Formula	Symmetry	Method	R2SCAN gap with the coupling [eV]
triclinic C₁₆H₁₈Cl₂N₄	P1̄, no. 2	r2SCAN + SOC	3.14
monoclinic CsAuSnSe₃	C2/m, no. 12	r2SCAN + SOC	1.32